- GaN (gallium nitride), vacancy–tin defect pair (V<sub>Ga</sub>–Sn<sub>Ga</sub>), at the lowest point of the migration energy curve: DFT (r2SCAN) (remark: a rival form or path lies close; not checked against measurements) lowest principal value of the elastic dipole (positive if it expands the crystal) (charge -2, Fermi level at the valence band top) 9.0 eV, middle principal value of the elastic dipole (positive if it expands the crystal) (charge -2, Fermi level at the valence band top) 10.0 eV, highest principal value of the elastic dipole (positive if it expands the crystal) (charge -2, Fermi level at the valence band top) 13.5 eV
- alpha-Al<sub>2</sub>O<sub>3</sub> [R-3c], oxygen–hydrogen defect pair (O<sub>i</sub>–H<sub>i</sub>), lowest-energy configuration for each charge state: hybrid DFT (HSE06) (remark: not checked against measurements) lowest principal value of the elastic dipole (positive if it expands the crystal) (charge +1, Fermi level at the valence band top) 10.8 eV, middle principal value of the elastic dipole (positive if it expands the crystal) (charge +1, Fermi level at the valence band top) 17.4 eV, highest principal value of the elastic dipole (positive if it expands the crystal) (charge +1, Fermi level at the valence band top) 24.8 eV